Within rev-vdW-DF2, the reaction N2H4* → 2 NH2* on Ru(0001) precovered with 1.3 dmbd per nm² (1.59 nm² cell, dmbd: 2,3-dimethylbutadiene) is found to have a stretched N–N distance of the dissociating bond in the transition state of 1.84 Å, an absolute value of the transition-state imaginary frequency, frozen slab of 438 cm^-1, a net atomic Bader charges summed over the adsorbate in the transition state of -0.11 e and a ZPVE correction to the forward barrier height of -0.10 eV.